DFT results

hexagonal BN, pair made of a N-on-B antisite defect and the H interstitial (N_B–H_i), at the measured lattice, charge 0, Cs symmetry by PBEsol → H-N bond distance at the defect site 1.017 Å, d(H···N) from the defect H to the closest acceptor it faces 2.007 Å, ⟨d(N–N)⟩ over 2 N neighbors of the defect N 1.405 Å